Simulation summary

When Mg₂Zn₃O₅ (Imm2) (biaxially strained by +3.6% in the (010) plane) is calculated with RPBE, the calculated min. direct gap is 1.512 eV. Experimentally, Zn0.6Mg0.4O (alloy, wurtzite, P63mc) has an optical gap of 4.35 eV (film, 298 K, direct-gap plot, excitonic edge, barrier layer, optical transmittance).
We ran HSE06@PBE on WO₃ (P4/nmm) (biaxially strained by -1% in the (001) plane) and found that its calculated min. direct gap is 2.235 eV. As measured, unstrained WO3 (P21/c) has a smallest direct gap of 3.5 eV (direct optical gap, photoelectrochemical).